DFT results

Task: estimate the r2SCAN meta-GGA result for Zn2WO4 in C2/c.
Answer: energy of formation -1.76 eV/atom

Task: estimate the vdW-DF-C09 result for Cu3O in P6322.
Answer: energy of formation -0.22 eV/atom

Task: estimate the HSE06 hybrid DFT result for Ta3Mo2Co in P4/mmm.
Answer: energy of formation -0.07 eV/atom

Task: estimate the r2SCAN meta-GGA result for Ca2CdSe3 in Immm.
Answer: energy of formation -1.50 eV/atom

Task: estimate the DFT (PBEsol) result for ScTiFe2Re2 in Imm2.
Answer: energy of formation -0.23 eV/atom

Q: What does SevenNet-l3i5 (machine-learned potential) give for ordered Zr0.5Ti0.5Ta5 in C2/m?
A: The energy of formation is 0.06 eV/atom.

Q: What does HSE06 hybrid DFT give for Ga4B3As7 in R3m (remark: doubtful: it includes the strain energy of another functional's geometry)?
A: The energy of formation is -0.08 eV/atom.

Q: What does HSE06 hybrid DFT give for Rb2K2BeP2 in R-3m?
A: The energy of formation is -0.41 eV/atom.

Q: What does r²SCAN+rVV10 give for HgSiAsH in P3m1?
A: The energy of formation is 0.02 eV/atom.

Q: What does DFT (PBEsol) give for Zn3Be3Se5Te in P3m1?
A: The energy of formation is -0.63 eV/atom.

Task: estimate the DFT-LDA result for LaAgPdAu in Pmmm.
Answer: energy of formation -0.41 eV/atom

Task: estimate the DFT (PBEsol) result for TaRuNiAl in F-43m.
Answer: energy of formation -0.47 eV/atom

Q: What does DFT (PBEsol) give for LaAlSi2 in P-3m1?
A: The energy of formation is -0.55 eV/atom.

Task: estimate the PBEsol+D3(BJ) result for Ga2GeS in I-42d (remark: doubtful: it includes the strain energy of another functional's geometry).
Answer: energy of formation -0.33 eV/atom

Q: What does PET-OMAD-S (machine-learned potential) give for TiTaMo2 in Fm-3m?
A: The energy of formation is -0.11 eV/atom.

Q: What does DFT (PBEsol) give for ordered Cs0.5K0.5CdAs0.25P0.75 in Cm?
A: The energy of formation is -0.35 eV/atom.